{"formula": "trigonal ordered Cd0.625Hg0.375S", "sg": "P3m1", "case": "P3m1 atomic arrangement with 38% mixed pairs", "xc": "TPSSh", "remark": "doubtful: it includes the strain energy of another functional's geometry", "configurational energy relative to the ordered P3m1 structure containing 25% unlike pairs [meV per atom]": 0.321}
{"formula": "trigonal Sn3SSe3Te2", "sg": "P3m1", "case": "P3m1 atomic arrangement with 0% mixed pairs", "xc": "r2SCAN+rVV10", "remark": "doubtful: it includes the strain energy of another functional's geometry", "configurational energy relative to the ordered P3m1 structure containing 25% unlike pairs [meV per atom]": -0.131}
{"formula": "trigonal ordered Ga0.5Al0.5N", "sg": "P3m1", "case": "P3m1 atomic arrangement with 12% mixed pairs", "xc": "HSE", "remark": "doubtful: it includes the strain energy of another functional's geometry", "configurational energy relative to the ordered P3m1 structure containing 25% unlike pairs [meV per atom]": -0.559}